We ran DFT-PBEsol on Gd,Ta-codoped polar orthorhombic HfO2 (Pca2₁) with 6.25% Gd and 6.25% Ta on the cation sites (cell and ions relaxed to zero stress, single Hf28Gd2Ta2O64 SQS cell) (remark: not checked against measurements) and found that its Hill average of the bulk modulus, K_H is 214 GPa and its Hill average of the shear modulus, μ_H is 109 GPa.
We ran PBEsol+SOC + Landauer transport on P in bcc W (at the Σ7 (321)[-111] STGB) (interstitially segregated, 5.32 solute atoms per square nanometre) (remark: the same calculation in r2SCAN missed its lab check on pure metals' clean boundaries; may not be converged) and found that its added area-specific resistance vs. the undoped boundary is 0.74 fΩ m², its specific resistance (resistance × area) is 2.03 fΩ m², its R̄ is 61.1 % and its conductance per area from the Landauer formula is 0.3017 ×10¹⁵ S/m².
When the gas-phase ion-pair formation e⁻ + ZnCl(Me-amd) → Zn(Me-amd)⁺ + Cl⁻ + e⁻ (Me-amd: N,N'-dimethylacetamidinato) is calculated with PBE0-D3(BJ)//ωB97X-D3(BJ) (remark: not checked against measurements), the thermodynamic threshold (T = 0 K) is 7.66 eV.
We ran transition-state theory on r2SCAN-D4//ωB97M-V with Lindemann falloff on the gas-phase reaction cyclo[CH(CH2CH3)CH2CH2CH2CH2CH2] → cyclo[C(CH2CH3)CH2CH2CH2CH2CH] + H2 (remark: the same calculation in ωB97M-V missed its lab check on main-group rates) and found that its log10(k_uni/s⁻¹) at 300 °C, 100 Pa N2 buffer gas is -24.7.
When Co replacing Ru in intermetallic Ru2Al3 [I4/mmm] is calculated with RPBE + defect scattering theory (remark: not checked against measurements), the isotropic average of the dilute-limit defect resistivity per at.% is 3.25 μΩ cm per at.%.
When the adsorbed product of the step OH* + aniline → NHPh* + H2O on hydroxylated m-ZrO2(-111) at a bridging OH coverage of 4.5 nm⁻² (adsorbed at a surface density of 0.75 × 10¹⁴ per cm²) is calculated with r2SCAN on r2SCAN+rVV10 geometries (remark: the product may have lower forms), the ΔE_vac relative to the adsorbate-free surface is -0.01 eV.
When dicarbonyl(cyclopentadienyl)(ethyl)ruthenium adsorbed on a full inhibitor layer of acetic acid (bound by AcOH → C2H3O2* + ½ H2; 7.6 per nm²), less one molecule per cell, on bare Ru(0001) (1.57 nm² cell) is calculated with rev-vdW-DF2//r2SCAN+rVV10 (remark: not checked against measurements), the molecular ΔE_ads (negative for binding) is -0.43 eV.
We ran ωB97X-D3(BJ) on the gas-phase ligand exchange Rh(acac)(cod) + SiH2Cl2 → Rh(cod)Cl + SiH2ClOC(CH3)(CHC(CH3)(O)) (acac: acetylacetonate, cod: 1,5-cyclooctadiene) and found that its ΔS of reaction at 1 bar and 298 K is 30.7 J/(mol K) and its zero-point energy difference (products minus reactants) is 0.7 kJ mol⁻¹.
When an O atom (neighbours Ga at 1.89 Å (which has 4 O), Zn at 1.97 Å (5 O), Zn at 2.06 Å (4 O), In at 2.63 Å (6 O); 2.02 Å from the defect) at an O vacancy (charge +2; the missing O was bonded to 2 In and 2 Zn; nearest metals Zn at 2.0 Å, In at 2.4 Å, In at 2.4 Å, Zn at 3.0 Å and Ga at 3.4 Å) in amorphous mixed oxide of indium, gallium and zinc in the atomic proportions 1:1:2 (1 eV broadening, energies calibrated against the measured ZnO peak) is calculated with r2SCAN with half a core hole (remark: such values missed their lab check; a learned potential made the glass; includes a lasting rearrangement of the glass), the photon energy at which the O K-edge absorption cross section first reaches 0.25 Mb is 531.52 eV, the center of gravity of the O K-edge absorption from 528 to 548 eV is 538.48 eV and the energy of the absorption maximum in the single-peaked O K-edge spectrum is 535.5 eV.
We ran r2SCAN+rVV10 on the etch step (*Ge)3GeH + HBr(g) → (*Ge)3GeBr + H2(g) (HBr replacing H) on Ge(111) with a monolayer of H (one on each outermost Ge atom) (1.25 nm² surface cell) and found that its zero-point energy term ΔZPE in the reaction barrier from the adsorbed state is -0.03 eV, its change in zero-point energy from the separated reactants to the transition state is -0.01 eV, its ΔZPE_ads (before reaction) is 0.02 eV and its zero-point energy correction to the reaction energy from separated reactants to separated products is -0.07 eV.
When D022-TiGa3 (DFT-r2SCAN optimised crystal structure) is calculated with r2SCAN + Boltzmann transport with a constant mean free path (remark: not checked against measurements), the three-axis-averaged transverse orbital Δρ/ρ(0) at Bℓ = 100 T nm (ℓ the mean free path) is 0.53 %, the three-axis-averaged transverse orbital Δρ/ρ(0) at Bℓ = 1000 T nm (ℓ the mean free path) is 22 %, the ordinary (orbital) longitudinal magnetoresistance averaged over three axes at a field–mean-free-path product of 100 T nm is 0.23 % and the ordinary (orbital) longitudinal magnetoresistance averaged over three axes at a field–mean-free-path product of 1000 T nm is 9.0 %.
We ran ωB97M-V//ωB97X-D3(BJ) on the dissociation of an isolated CCl3I molecule into CCl3 and I⁻ upon capture of a free electron (remark: not checked against measurements) and found that its thermodynamic threshold (T = 0 K) is -1.37 eV.
When an In atom (bonded to 6 O; 3.96 Å from the defect) at an O vacancy holding one H (charge -1; as H on metal; the missing O was bonded to 4 In; nearest metals In at 1.9 Å, In at 2.2 Å, In at 2.3 Å, In at 2.7 Å and Zn at 2.9 Å) in amorphous In-Zn mixed oxide with a molar In-to-Zn ratio of 1:2 is calculated with HSE06 on r2SCAN geometries (remark: such values missed their lab check, which had only other elements; a learned potential made the glass; it may ionize in a larger cell; metals trap two of the electrons, and in HSE06 such forms are almost never as stable as charge +1), the indium-115 quadrupolar coupling C_Q is -149 MHz.
We ran CCSD(T)//PBE0-D3(BJ) on the gas-phase reaction SiBr3I → SiBr3 + I and found that its reaction enthalpy Δ_rH at T = 298 K is 287.3 kJ mol⁻¹.
We ran CCSD(T)//PBE0-D3(BJ) on the gas-phase reaction SbMe2I → SbMe2 + I and found that its bond dissociation enthalpy at 298 K is 229.8 kJ mol⁻¹.
When the reaction SiHN(CH3)2* → N(CH3)2* + SiH* on Mo(111) is calculated with harmonic transition-state theory on r2SCAN+rVV10//rev-vdW-DF2 (remark: the same calculation in rev-vdW-DF2 missed its lab check on barriers), the log10 k_fwd (s⁻¹) at 200 °C is 8.0, the log10 k_fwd (s⁻¹) at 300 °C is 9.0, the log10 k_fwd (s⁻¹) at 400 °C is 9.7 and the log10(k_rev/s⁻¹) at 300 °C, per site at unit coverages is 5.2.
When the aqueous cleavage of the Ge-O bond of GeF3-OGe(OH)3 (a cluster model of GeO2) by H2O2 (keeping its O-O bond) (3 further explicit waters, etchant at 1 mol/L, associative path) is calculated with ωB97M-V/C-PCM//B3LYP-D4 (remark: this method missed its lab check), the activation free energy at 25 °C (largest rise from the reactants or any earlier minimum) is 49.7 kJ mol⁻¹ and the log10 of the per-bond transition state theory rate in s⁻¹ at 25 °C in 1 M etchant is 4.1.
We ran ωB97M-V/SMD//B3LYP-D4 on the aqueous reaction H2O + Si(OH)3(OSi(OH)2(OSi(OH)3)) → Si(OH)4 + Si(OH)3(OSi(OH)3) (1 M in pure H2O, no dissociation, no explicit solvent waters) (remark: checked against only a few measurements) and found that its ΔG_rxn at 25 °C is 6.4 kJ mol⁻¹ and its E_el(products) − E_el(reactants) is 36.1 kJ mol⁻¹.
We ran r2SCAN ΔSCF on r2SCAN+rVV10 geometries on an O atom (in C6H20HfN3O3Zr; bonded to Hf and Zr) of the adsorbed product of the step Hf-O-H* + Zr(NMe2)4 → Hf-O-Zr(NMe2)3* + HNMe2 (earlier: HfCl4 binds at O-H and loses Cl as HCl, then H2O replaces the grafted group's Cl with OH, releasing HCl (three times)) on α-cristobalite SiO2(101) with 4.9 single silanols per nm² (coverage 0.61 per nm²) (remark: its lab check passed, but had no case like this; the product may have lower forms) and found that its O 1s XPS peak position on a binding-energy scale zeroed at the adsorbate-free surface's vacuum level and calibrated with one measured line is 535.48 eV, its binding energy offset of the oxygen 1s photoemission peak from the substrate's own peak is -2.49 eV, its initial-state contribution to the O 1s core-level shift relative to the substrate peak is -1.24 eV and its core-hole screening contribution to the O 1s BE shift relative to the substrate signal is -1.25 eV.
We ran DFT-r2SCAN on O trapped at a vacancy of Pt in PtAl2 [Fm-3m] (O next to 3 Al, including the vacancy's formation, O taken from O2 gas, removed Pt referred to the pure element) (remark: not checked against measurements) and found that its solution energy E_sol excluding zero-point energy is -0.26 eV and its zero-point-corrected energy of solution ΔE_sol is -0.24 eV.
We ran DFT-r2SCAN on half-Heusler MgCuSn (remark: not checked against measurements) and found that its PDOS_Mg-s(E_F)/ΣPDOS(E_F) is 2 %, its PDOS_Mg-p(E_F)/ΣPDOS(E_F) is 4 %, its PDOS_Cu-s(E_F)/ΣPDOS(E_F) is 3 %, its PDOS_Cu-p(E_F)/ΣPDOS(E_F) is 10 %, its Cu d contribution to the projected density of states at the Fermi level is 9 % and its PDOS_Sn-s(E_F)/ΣPDOS(E_F) is 3 %.
When SiClF2 on Si-terminated NiSi2(111) is calculated with optB88-vdW//rev-vdW-DF2 (remark: the same calculation in rev-vdW-DF2 missed its lab check), the ΔE_f [HF(g)/SiH4(g)/HCl(g)/H2(g) reference] is -4.21 eV.
When cadmium molybdenum selenide (CdMo6Se8) [R-3] (DFT-r2SCAN optimised crystal structure) is calculated with DFT-PBEsol, the ⟨v_F⟩ is 1.70 ×10⁵ m/s.
When the Σ7 (41-50) twin boundary in WC-type TaN is calculated with DFT-r2SCAN (remark: not checked against measurements; a lower structure may exist), the γ_GB is 2.316 J/m² and the V_xs/A is 0.27 Å.